DFT results

crystal, system, theory, remark, result
vacancy on a Si site near the interface of pseudomorphic Si on Si₀.₇₅Ge₀.₂₅(001), "d = 7.4 Å into Si from interface 1, 4 bonded Si neighbours", TASK, one site in one model; shallow levels aren't counted, stable charge with the Fermi level at the VBM of Si0.75Ge0.25 0.00 e; stable charge with the Fermi level at the CBM of Si0.75Ge0.25 -2 e
adsorbed iron cluster of 6 atoms on clean ZrN(100), not reacted with the substrate, r2SCAN+rVV10, this method missed its lab check; its magnetic state differs between methods; the flat form isn't level, energy of the heaped or upright form less the flat-lying form -0.60 eV
amorphous In-Ga oxide (In:Ga = 3:1), "O atom (bonded to 1 In and 2 Ga at 1.82 to 2.14 Å), defect-free, quenched sample 5", LAK on r2SCAN geometries, such values missed their lab check; a learned potential made the glass, quadrupole coupling C_Q of ¹⁷O 5.29 MHz
trimethyl(methylcyclopentadienyl)platinum(IV) on the clean Ta(110) surface, "molecular adsorption, coverage 0.81 nm⁻²", vdW-DF2, "partly dissociated, with a bond stretched by over 18%; at best metastable, as a reacted form is lower in r2SCAN+rVV10", shortest bond from adsorbate Pt to surface Ta 2.77 Å
otherwise clean Si(111)-2×2 with adatoms, "band of the bend of SiH bonded to four Si (mixed with the bend of GeH bonded to three Si; 2 modes per cell) at the reacting site before the step H* + H* → H2(g) (at an adatom and the nearest rest atom (Si-H and Ge-H)), 1.5 nm² per periodic cell", rev-vdW-DF2, not checked against measurements, "infrared intensity (per cell, field normal to the surface) 0.0 km/mol"
lone W adatom at a step of Ir(100) whose edge runs along a close-packed row, -, RPBE, "the same calculation in r2SCAN+rVV10 missed its lab check on barriers; the adatom is metastable, as it's lower once it enters or rearranges the surface", "hopping barrier on the upper terrace 1.589 eV; hopping barrier along the step's foot 1.186 eV; barrier for descending the step by a hop, from its upper edge 1.927 eV; Ehrlich-Schwoebel barrier by a hop (descent saddle less terrace saddle) 0.586 eV; barrier for descending the step by exchange, from its upper edge 1.023 eV; Ehrlich-Schwoebel barrier by exchange (descent saddle less terrace saddle) -0.319 eV"
encounter complex for gas-phase conversion of WH₂(O)F₂ and AlH₃ into WH₃(O)F and AlH₂F by ligand exchange, 2S+1 = 1, r2SCAN-D4//ωB97X-D3(BJ), not checked against measurements, enthalpy at 298 K relative to the separated reactants -160.1 kJ/mol
0.25 ML O(hcp)/Ru(0001)-(2×2), "C atom (in C2H5; bonded to 3 H and C) of reacted ZnEt2 (split into C2H5Zn (on Ru) and C2H5 (on Ru)), at a coverage of 0.57/nm²", RPBE ΔSCF on r2SCAN+rVV10 geometries, "its lab check passed, but had no case like this; other products may be lower", "core-level C 1s binding energy (from the Fermi level, calibrated to one measured line) 284.39 eV"